Calculated properties

According to rev-vdW-DF2, Sn_4 on clean AlN(10-10) (most favorable adsorption geometry found, cluster unreacted with the surface) (remark: the same calculation in r2SCAN+rVV10 missed its lab check) has an average adatom–adatom binding energy per atom of the cluster, isolated-adatom reference (positive = attractive) of 0.55 eV, a single-atom removal energy, referenced to an isolated adatom on the surface of 0.84 eV and an energy cost of dividing into two surface-bound clusters with 2 and 2 atoms of 1.25 eV.